Within DFT-r2SCAN, monoclinic fergusonite LuNbO4 (using the DyNbO4 cell parameters) is found to have a bulk modulus B0 of 133 GPa. Within BEEF-vdW, FeCo2Ga (Fm-3m) is found to have a bulk modulus B0 of 183 GPa. Within EAM (force field), PtFe6Ni7 (P4/mmm, tetragonal) (1.5 GPa) is found to have a mean atomic volume of 11.3 Å³ per atom. KH (Fm-3m, cubic) was studied in WC, where its νH equals 0.200, its longitudinal wave speed cL in a polycrystal equals 4.427 km s⁻¹, its polycrystalline transverse sound velocity equals 2.712 km s⁻¹ and its Debye temperature derived from elastic moduli equals 317.2 K. Within DFT-r2SCAN, KCN (R3m) is found to have a formation energy from the elements of -0.40 eV per atom. In the lab, KCN (Fm-3m) shows a formation enthalpy of -0.3904 eV/atom (298 K). Within DD-r2SCANH, Sr3MoO6 (P21/c) (at 8 GPa) is found to have a calculated min. direct gap of 4.680 eV. PbZn2O3 (Immm) (at 5 GPa) was studied in DFT-PBEsol, where its directional harmonic mean hole mass ⟨1/mh*⟩⁻¹ equals 0.820 m_0. Sc3RhCo2Ge3 (Amm2, orthorhombic) was studied in vdW-DF-cx (remark: doubtful: it includes the strain energy of another functional's geometry), where its formation energy from the elements equals -0.83 eV per atom.